{"compound": "amorphous InGaZnO4 of low density (5.24 g/cm³)", "system": "O atom (bonded to 2 Ga and 1 Zn; 2.16 Å from the defect) at interstitial H (charge +1; as a hydroxyl; nearest metals Ga at 2.4 Å, Ga at 2.5 Å, Ga at 2.5 Å, Ga at 2.6 Å and Zn at 2.8 Å)", "method": "r2SCAN", "remark": "not checked against measurements; a learned potential made the glass; without the cell's charged background, about 0.2 eV higher per unit of positive charge; with the core hole its sign may differ", "O 1s binding energy shift without final-state effects, relative to the O average in the defect-free film [eV]": -0.01, "initial-state O 1s core-level shift (CLS) from the same atom's binding energy in the pristine structure [eV]": 0.26}